{"formula": "previously adsorbate-free (111) face of Cu₂O loaded with 7.3 HCl per square nanometer", "case": "1.24 nm² supercell", "xc": "r2SCAN+rVV10", "remark": "a rebuilt layer, which a real surface needn't reach; from a provisional projection", "mean ICOHP in the starting surface of the oxygen–copper back bonds that remain intact, surface O subsequently bonded to 1 added H [eV]": -3.00, "back-bond strength as mean ICOHP after modification, intact O–Cu bonds of surface O bonded to 1 added H [eV]": -2.55}